DFT results

formula & space group & system & functional & remark & result \\
\hline
CdZnO2 & Cm & (010) surface, 8.5 Å film & DFT-LDA & - & computed band gap 0.84 eV \\
orthorhombic NbTaN$_2$ & Pmm2, orthorhombic & C-for-N substitution (next to 4 Nb and 2 Ta), with 12.5% carbon & GGA-PBEsol & doubtful & N(E) within ~0.4 eV of E$_F$ 0.239 states/eV per atom \\